First-principles data

| Formula | Space group | System | Method | Remark | Result | experiment |
|---|---|---|---|---|---|---|
| Mg4HfSiO8 | F-43m | - | GGA-PBEsol | - | ΔH_f -3.0 eV per atom | - |
| BST50 | Amm2 | [100] axis strained by +1%, remaining dimensions unchanged | rev-vdW-DF2 | - | calculated energy gap 2.0 eV | Ba0.5Sr0.5TiO3 (alloy, Pm-3m): optical gap = 3.96 eV (film) |
| NdAlO3 | R-3c | on the lattice of LaAlO3 | GGA-PBE | - | magnetic moment per atom 0.6 Bohr magnetons per atom | - |
| Cd2SbI | - | 2D form | PBE+D3(BJ) | doubtful: it includes the strain energy of another functional's geometry | ΔH_f -0.1 eV per atom | - |
| MnFeNi6 | P4/mmm | - | MEAM (force field) | - | bulk modulus 181 GPa | - |
| strontium titanium oxide | P4mm | - | HSE | - | calculated energy gap 3.2 eV | SrTiO3 (Pm-3m): band gap = 3.2 eV (bulk) |
| rock-salt lutetium monosulfide | - | - | PBE+D3(BJ) | - | elastic stiffness c44 22.13 GPa; ν_VRH 0.307; longitudinal sound speed in the polycrystalline material 4.442 km s⁻¹; polycrystalline shear wave velocity 2.345 km s⁻¹; elastic-constant Debye temperature T_D 294.5 K | - |
| MoSnN2 | R-3m | at 7.5 GPa | r²SCAN | - | DOS within ~0.2 eV of E_F 0.609 states/eV per atom; ⟨v_F⟩ 4.293 10⁵ m/s | - |